Computed values

Within DFT (PBEsol), trigonal CdO₆SiTe (P312, No. 149) is found to have a shear modulus (Hill average) of 62.76 GPa, a Young's modulus (Hill average) of 163.9 GPa, an elastic constant C11 of 321.4 GPa, an elastic constant C12 of 143.5 GPa and an elastic constant C13 of 72.35 GPa.
cubic CoGeHfMn (F4̄3m, No. 216) was studied in DFT (PBEsol), where its shear modulus (Hill average) equals 96.81 GPa, its Young's modulus (Hill average) equals 251.4 GPa, its elastic constant C11 equals 346.7 GPa, its elastic constant C12 equals 138.5 GPa, its elastic constant C44 equals 92.22 GPa and its Poisson's ratio (Hill average) equals 0.298.